Calculated properties

compound & symmetry & case & observed & method & remark & top optical phonon [cm⁻¹] \\
\hline
rhombohedral graphite (C) & R-3m & - & C (diamond, Fd-3m): highest zone-centre phonon = 1332.3 cm⁻¹ (Raman) & vdW-DF-cx & without LO-TO splitting & 1583 \\
TiTaO4 & P-4m2 & - & - & SevenNet-l3i5 (machine-learned potential) & without LO-TO splitting & 625 \\
rhombohedral ordered SnS$_{1.75}$Se$_{0.25}$ & R3m, no. 160 & - & - & MACE-MPA-0 (machine-learned potential) & without LO-TO splitting & 310 \\
zincblende AlP & - & (110)-plane biaxial strain: +1.2% & unstrained AlP (zincblende, F-43m): zone-centre TO phonon = 439.4 cm⁻¹ (single crystal) & PET-MAD-S 1.6 (machine-learned potential) & without LO-TO splitting & 428 \\